Calculated properties

Calculations on an isolated Mg⁰–Nb⁰ atom pair (most stable electronic state found, E = 0 for the dissociated atoms) with scalar-relativistic MP2 (remark: not checked against measurements; less sure, as one determinant describes the pair poorly) yield an E_int at R = 0.6 Å of 552.6 eV, an E_int at R = 0.7 Å of 328.2 eV and an E_int at R = 0.8 Å of 210.3 eV.
With scalar-relativistic r2SCAN, we obtain for an isolated Sb⁰–Cs⁰ atom pair (most stable electronic state found, E = 0 for the dissociated atoms) (remark: not checked against measurements) an E_int at R = 0.35 Å of 10021.0 eV, an E_int at R = 0.4 Å of 7023.3 eV, an E_int at R = 0.45 Å of 5043.9 eV, an E_int at R = 0.5 Å of 3721.1 eV, an E_int at R = 0.6 Å of 2074.4 eV and an E_int at R = 0.7 Å of 1239.3 eV.
With scalar-relativistic MP2, we obtain for an isolated Ga⁰–Tl⁰ atom pair (most stable electronic state found, E = 0 for the dissociated atoms) (remark: not checked against measurements; lacks spin-orbit coupling, which matters here) an E_int at R = 1.1 Å of 132.8 eV, an E_int at R = 1.2 Å of 83.59 eV, an E_int at R = 1.3 Å of 53.02 eV, an E_int at R = 1.4 Å of 33.76 eV, an E_int at R = 1.5 Å of 21.45 eV and an E_int at R = 1.6 Å of 13.52 eV.
Calculations on an isolated pair of neutral S and Rh atoms (lowest electronic state found, relative to the separate atoms) with scalar-relativistic CCSD(T) (remark: not checked against measurements) yield an E_int at R = 1.3 Å of 20.56 eV, an E_int at R = 1.4 Å of 11.06 eV, an E_int at R = 1.5 Å of 4.997 eV, an E_int at R = 1.6 Å of 1.237 eV, an E_int at R = 1.8 Å of -2.548 eV and an E_int at R = 2 Å of -3.555 eV.
Calculations on an isolated pair of neutral N and S atoms (lowest electronic state found, relative to the separate atoms) with scalar-relativistic Hartree-Fock (remark: not checked against measurements) yield an E_int at R = 0.1 Å of 8471.9 eV, an E_int at R = 0.125 Å of 5958.3 eV, an E_int at R = 0.15 Å of 4415.5 eV, an E_int at R = 0.2 Å of 2672.0 eV, an E_int at R = 0.25 Å of 1722.1 eV and an E_int at R = 0.3 Å of 1148.8 eV.
Calculations on an isolated Cl⁰–Sr⁰ atom pair (most stable electronic state found, E = 0 for the dissociated atoms) with scalar-relativistic r2SCAN (remark: not checked against measurements) yield an E_int at R = 0.2 Å of 11750.6 eV, an E_int at R = 0.25 Å of 7190.9 eV, an E_int at R = 0.3 Å of 4694.8 eV, an E_int at R = 0.35 Å of 3249.4 eV, an E_int at R = 0.4 Å of 2348.3 eV and an E_int at R = 0.45 Å of 1701.5 eV.
Calculations on an isolated pair of neutral N and Cu atoms (lowest electronic state found, relative to the separate atoms) with scalar-relativistic Hartree-Fock (remark: not checked against measurements) yield an E_int at R = 0.4 Å of 816.8 eV, an E_int at R = 0.45 Å of 570.5 eV, an E_int at R = 0.5 Å of 401.4 eV, an E_int at R = 0.6 Å of 209.3 eV, an E_int at R = 0.7 Å of 117.5 eV and an E_int at R = 0.8 Å of 69.82 eV.
Calculations on an isolated F⁰–Co⁰ atom pair (most stable electronic state found, E = 0 for the dissociated atoms) with scalar-relativistic Hartree-Fock (remark: not checked against measurements) yield an E_int at R = 0.125 Å of 11671.4 eV, an E_int at R = 0.15 Å of 8424.5 eV, an E_int at R = 0.2 Å of 4773.5 eV, an E_int at R = 0.25 Å of 2966.1 eV, an E_int at R = 0.3 Å of 1984.3 eV and an E_int at R = 0.35 Å of 1387.7 eV.
Calculations on an isolated N⁰–Ni⁰ atom pair (most stable electronic state found, E = 0 for the dissociated atoms) with scalar-relativistic LDA (remark: not checked against measurements) yield an E_int at R = 0.4 Å of 782.6 eV, an E_int at R = 0.45 Å of 552.4 eV, an E_int at R = 0.5 Å of 386.9 eV, an E_int at R = 0.6 Å of 195.1 eV, an E_int at R = 0.7 Å of 103.1 eV and an E_int at R = 0.8 Å of 56.43 eV.
Calculations on an isolated S⁰–Re⁰ atom pair (most stable electronic state found, E = 0 for the dissociated atoms) with scalar-relativistic LDA (remark: not checked against measurements; lacks spin-orbit coupling, which matters here) yield an E_int at R = 1.6 Å of 0.854 eV, an E_int at R = 1.8 Å of -3.904 eV and an E_int at R = 2 Å of -5.256 eV.
With scalar-relativistic r2SCAN, we obtain for an isolated pair of neutral Zn and Bi atoms (lowest electronic state found, relative to the separate atoms) (remark: not checked against measurements; lacks spin-orbit coupling, which matters here) an E_int at R = 1.8 Å of 5.989 eV, an E_int at R = 2 Å of 2.272 eV, an E_int at R = 2.2 Å of 0.761 eV, an E_int at R = 2.4 Å of 0.120 eV, an E_int at R = 2.6 Å of -0.230 eV and an E_int at R = 2.8 Å of -0.326 eV.
Calculations on an isolated Nb⁰–I⁰ atom pair (most stable electronic state found, E = 0 for the dissociated atoms) with scalar-relativistic MP2 (remark: not checked against measurements) yield an E_int at R = 2.4 Å of -3.208 eV.
Calculations on an isolated B⁰–Sc⁰ atom pair (most stable electronic state found, E = 0 for the dissociated atoms) with scalar-relativistic CCSD(T) (remark: not checked against measurements) yield an E_int at R = 0.8 Å of 61.18 eV, an E_int at R = 0.9 Å of 35.58 eV, an E_int at R = 1 Å of 21.01 eV, an E_int at R = 1.1 Å of 12.79 eV, an E_int at R = 1.2 Å of 8.059 eV and an E_int at R = 1.3 Å of 5.129 eV.
Calculations on an isolated Mg⁰–Tl⁰ atom pair (most stable electronic state found, E = 0 for the dissociated atoms) with scalar-relativistic MP2 (remark: not checked against measurements) yield an E_int at R = 0.45 Å of 2006.6 eV, an E_int at R = 0.5 Å of 1461.3 eV, an E_int at R = 0.6 Å of 816.9 eV and an E_int at R = 0.7 Å of 489.2 eV.
With scalar-relativistic CCSD(T), we obtain for an isolated pair of neutral Zn and Nb atoms (lowest electronic state found, relative to the separate atoms) (remark: not checked against measurements) an E_int at R = 1.8 Å of 4.819 eV, an E_int at R = 2 Å of 1.828 eV, an E_int at R = 2.2 Å of 0.452 eV, an E_int at R = 2.4 Å of -0.165 eV and an E_int at R = 2.6 Å of -0.409 eV.
With scalar-relativistic ωB97M-V, we obtain for an isolated Cu⁰–Ir⁰ atom pair (most stable electronic state found, E = 0 for the dissociated atoms) (remark: not checked against measurements; lacks spin-orbit coupling, which matters here) an E_int at R = 1.6 Å of 7.850 eV, an E_int at R = 1.8 Å of 1.507 eV, an E_int at R = 2 Å of -1.086 eV and an E_int at R = 2.2 Å of -1.963 eV.